First-principles data

Within r2SCAN meta-GGA, wurtzite-structure AlN containing 4.17 at.% magnesium and 4.17 at.% zirconium relative to total cations (stress-free, one quasi-random Al44Mg2Zr2N48 cell, single domain) (remark: the same calculation in r2SCAN+rVV10 missed its lab check) is found to have a piezo coefficient d33 of 6.6 pm/V, a piezo coefficient d31 of -2.6 pm/V, a piezo coefficient d15 of -2.7 pm/V and an effective piezoelectric coefficient d33,f of a clamped film along c of 4.89 pm/V.